DFT results

formula; space group; method; result
Y6Mg23Sn; Fm-3m; r²SCAN; "interband ε2 (3 eV) 8.8; interband ε2 (5 eV) 3.0"
Mg5AgGa2; Pbam; r²SCAN; states at the Fermi level 0.34 per eV per atom
TiAl2; Cmmm; r²SCAN; "elastic constant (C11) 217 GPa; elastic constant (C12) 63.4 GPa; elastic constant (C13) 73.2 GPa; elastic constant (C22) 229 GPa; elastic constant (C23) 65.8 GPa; elastic constant (C33) 208 GPa"
Rh3SnH; Pm-3m; r²SCAN; "interband ε2 (3 eV) 17; interband ε2 (5 eV) 4.9"